First-principles data

We ran r2SCAN meta-GGA on C (Fd3̄m, no. 227) ((001) biaxial strain, ε = -0.8%) and found that its me* is 0.38 mₑ. Measurements on unstrained C (diamond, Fd-3m) find an electron mass of 0.386 m_e (single crystal, conductivity, time-resolved cyclotron resonance).

When BaAlSiH (P3m1, no. 156) (uniaxial [0001] strain of -1.6%) is calculated with PBEsol on HSE06 bands+SOC, the one-third of the trace of the electron mobility tensor at 300 K is 137.1 cm² V⁻¹ s⁻¹, the μe along the stress axis at 300 K is 51.78 cm² V⁻¹ s⁻¹, the electron mobility μe at 300 K averaged over directions normal to the stress axis is 179.7 cm² V⁻¹ s⁻¹, the μp at 300 K (isotropic average) is 115.4 cm² V⁻¹ s⁻¹, the longitudinal hole mobility μh (along the stress, T = 300 K) is 74.98 cm² V⁻¹ s⁻¹ and the 300 K mobility of holes averaged over directions perpendicular to the stress is 135.6 cm² V⁻¹ s⁻¹.

When Mg₃SbAs (C2/m, no. 12) is calculated with HSE06@PBE, the theoretical bandgap is 0.94 eV.

We ran r2SCAN meta-GGA on D022 NbGa₃ and found that its density of states within about 0.2 eV of the Fermi energy is 0.138 states/eV per atom, its direction-averaged Drude plasma frequency is 2.144 eV, its in-plane Drude plasma frequency is 2.088 eV, its unscreened plasma frequency along c is 2.253 eV, its direction-averaged ρλ is 51.92 10⁻¹⁶ Ω m² and its ρλ perpendicular to the c-axis is 59.51 10⁻¹⁶ Ω m².